monoclinic ZrO2 [P21/c], Se on O's site, charge -1, spin 1/2, on the O site with 3 Zr at a mean 2.09 Å, about C1 symmetry, nucleus: Zr with 6 O at 2.14 to 2.27 Å and 1 Se at 2.49 Å, with the most spin; DD-PBE0 on HSE06 geometries (remark: not checked against measurements); ⁹¹Zr quadrupole coupling constant C_Q: -27.4 MHz
ZrHfO₄ [Pc], complex formed by scandium replacing hafnium and lanthanum replacing hafnium, polar orthorhombic phase, Hf and Zr in alternate (001) planes, charge -1, spin 1/2, about C1 symmetry, nucleus: Zr with 7 O at 2.02 to 2.29 Å, 2.09 Å from the atom with the most spin; DD-PBE0 on HSE06 geometries (remark: this charge is never the stable one); ⁹¹Zr quadrupole coupling constant C_Q: -14.0 MHz; atomic spin population (Voronoi partitioning): -0.013 electrons
zircon (ZrSiO₄), complex formed by nitrogen replacing oxygen and nitrogen replacing oxygen, charge -1, spin 1/2, about C1 symmetry, nucleus: Zr with 7 O at 2.13 to 2.30 Å and 1 N at 2.16 Å, 2.16 Å from the atom with the most spin; DD-PBE0 on HSE06 geometries (remark: this charge is never the stable one; the sign means little, as η is near 1); ⁹¹Zr quadrupole coupling constant C_Q: -28.7 MHz